* MnRh5In4 (P4/mmm): r2SCAN (remark: metallic, and in good metals electrons carry most of the heat) bulk-to-shear modulus ratio 2.37, P-wave velocity VP 5.03 km/s, S-wave velocity VS 2.61 km/s, mean sound velocity vm 2.93 km/s, TD 346 K, κ_min 0.90 W/m-K
* KNaNbNdO5 (P4/nmm, #129): r2SCAN bulk-to-shear modulus ratio 2.06, P-wave velocity VP 5.43 km/s, S-wave velocity VS 2.95 km/s, mean sound velocity vm 3.29 km/s, TD 396 K, κ_min 1.0 W/m-K
* Na3O11P3Th (P-1, #2): r2SCAN bulk-to-shear modulus ratio 2.56, P-wave velocity VP 5.00 km/s, S-wave velocity VS 2.53 km/s, mean sound velocity vm 2.84 km/s, TD 363 K, κ_min 1.0 W/m-K
* FeRh4SiZn2 (P4/mmm, #123): r2SCAN (remark: metallic, and in good metals electrons carry most of the heat) bulk-to-shear modulus ratio 2.20, P-wave velocity VP 5.96 km/s, S-wave velocity VS 3.17 km/s, mean sound velocity vm 3.55 km/s, TD 449 K, κ_min 1.2 W/m-K